DFT results

According to r²SCAN, a H_i-C_i pair in 4H-silicon carbide (4H polytype, charge +1, Cs symmetry, local vibrational mode: the 2nd highest of 6, mainly a stretch of C-C) has a H→D isotope shift of the defect's harmonic vibrational frequency of -9.0 1/cm, a harmonic isotopic frequency ratio ω_H/ω_D (D substituted for the H atom of the defect) of 1.006, a change in harmonic wavenumber when the defect's carbon-12 atom is replaced by carbon-13 of -21.5 1/cm and a change in harmonic wavenumber when one carbon-12 atom 1.34 Å from the defect's carbon is replaced by carbon-13 of -32.2 1/cm.
According to r²SCAN, B_i in monoclinic hafnium oxide [P2_1/c, monoclinic] (charge +3, C1 symmetry, local vibrational mode: the 2nd highest of 3) (remark: its lab check passed, but had no case like this; the structure may be metastable in r2SCAN) has a Δω_harm (¹¹B→¹⁰B at defect B) of 38.9 1/cm.
At the r²SCAN level, an O_i-Al_Si pair in diamond cubic silicon (charge +1, C2v symmetry, local vibrational mode: the highest of 3, shared by the defect's O and Al) shows a change in harmonic vibrational frequency upon ¹⁸O labeling of the ¹⁶O atom of the defect of -23.8 1/cm.
At the r²SCAN level, a v_O-B_Si pair in alpha-quartz silica (charge +1, C1 symmetry, local vibrational mode: the highest of 4, mainly a stretch of O-B) (remark: its lab check passed, but had no case like this) shows a Δω_harm (¹¹B→¹⁰B at defect B) of 35.0 1/cm and a harmonic wavenumber shift Δν for ¹⁸O-for-¹⁶O substitution at one oxygen atom 1.36 Å from the defect's boron of -25.0 1/cm.